First-principles data

Fe2TiO4 (Fd-3m) | r²SCAN (remark: doubtful: it includes the strain energy of another functional's geometry) | heat of formation -2.19 eV per atom; vs expt.: formation enthalpy = -1493.8 kJ/mol (ulvöspinel, 298.15 K)
wurtzite CdSe (P6₃mc), -2.4% (0001) biaxial strain | LDA (VWN) | computed E_gap 0.23 eV; vs expt.: unstrained CdSe (hexagonal, P63mc): band gap = 1.7 eV